Computed values

Within PET-OMAD-S (machine-learned potential), Ca<sub>6</sub>S<sub>5</sub>Se (C2/m, #12) is found to have a formation energy of -2.19 eV/atom.
Ti<sub>2</sub>TaAl<sub>3</sub> (Cmmm, #65) was studied in PET-OMat-S (machine-learned potential), where its formation energy equals -0.36 eV/atom.
VMoP2 (P-3m1) was studied in RPA@r2SCAN, where its formation energy equals -0.75 eV/atom.
Ge3Si7 (R3m) was studied in PBEsol, where its formation energy equals 0.01 eV/atom.
Within r2SCAN+SOC, HfZr<sub>2</sub>NbN<sub>4</sub> (P3m1, #156) is found to have a formation energy of -1.71 eV/atom.
Within WC, YZr<sub>3</sub>N<sub>4</sub> (Cmmm, #65) (remark: doubtful: it includes the strain energy of another functional's geometry) is found to have a formation energy of -1.93 eV/atom.
Within PBEsol, ZrCu<sub>2</sub>Ga (Fm-3m, #225) is found to have a formation energy of -0.34 eV/atom.
Within HSE06, Zr<sub>2</sub>AuC (P6<sub>3</sub>/mmc, #194) is found to have a formation energy of -0.75 eV/atom.
Within LAK, B<sub>2</sub>Al<sub>2</sub>PAs<sub>3</sub> (Cm, #8) (remark: doubtful: it includes the strain energy of another functional's geometry) is found to have a formation energy of -0.15 eV/atom.
Within optB88-vdW, CaPt<sub>3</sub>Al<sub>2</sub> (P6/mmm, #191) is found to have a formation energy of -1.08 eV/atom.
Na<sub>2</sub>AcLuTe<sub>4</sub> (P2/m, #10) was studied in PBEsol, where its formation energy equals -1.27 eV/atom.
Pt<sub>2</sub>CuAl (I4/mmm, #139) was studied in LDA, where its formation energy equals -0.73 eV/atom.